rSCAN gives orthorhombic Cu6GeSi [No. 25] an electronic density of states near the Fermi level (within about 0.2 eV) of 0.262 states/eV per atom. r2SCAN gives W5Mo4 [I4/mmm] a calculated E_gap of 0.00 eV. LDA gives BaAuSn [P63/mmc] a ΔE_f of -0.71 eV per atom. r2SCAN predicts that cubic InRu2Ta [No. 225] (under +6.75% shear between [110] and [001]) has an E_strained − E_unstrained of 29.33 meV/atom and a shear stress σ_s of 8.751 GPa. r2SCAN predicts that monoclinic HfK2Li2S4 [No. 12] (constrained to the K2Li2HfSe4 lattice) has a Hill-averaged shear modulus G_H of 15.63 GPa, an E_Hill of 37.27 GPa, a Poisson's ratio ν_H in the Hill approximation of 0.193, a polycrystalline longitudinal elastic wave velocity v_l of 3.675 km s⁻¹ and a polycrystalline transverse sound velocity of 2.268 km s⁻¹. WC gives cubic Ni2SnZr [No. 225] a ΔE_f of -0.54 eV per atom. HSE06 gives monoclinic HgPbS3SeZn2 [No. 8] (constrained to the CdHgZn2S3Se lattice) an average nearest-neighbor distance ⟨d_NN⟩ of 2.388 angstrom and a mean Pb-site bond distance (CN = 4) of 2.719 angstrom. PET-OMat-S (machine-learned potential) predicts that orthorhombic LuMg3Te4 [No. 65] has a ΔE_f of -0.89 eV per atom.